Computed values

ZrSnTe3 (space group Pnma) by r2SCAN's bands fitted to HSE06's (with spin-orbit coupling) => HSE06+SOC band gap of the bands used 0.44 eV